Calculated properties

| formula | space group | theory | magnetic moment [μ_B/atom] |
|---|---|---|---|
| Li2Ge3B12 | P42/mmc | DFT-r2SCAN | 0.0 |
| W3IrB3 | Cmcm | DFT-r2SCAN | 0.0 |
| hexagonal AsCHfTa | P-6m2 | DFT-PBEsol | 0.0 |
| tetragonal In4MgN5 | I-4 | r2SCAN+rVV10 | 0.0 |
| tetragonal GaP | P42/mnm | DFT-r2SCAN | 0.0 |
| Cs5AlO4 | C2/c | DFT-r2SCAN | 0.0 |
| orthorhombic Co5Pt | Cmmm | DFT-r2SCAN | 1.7 |
| hexagonal InLa4O3 | P63/mmc | DFT-r2SCAN | 0.0 |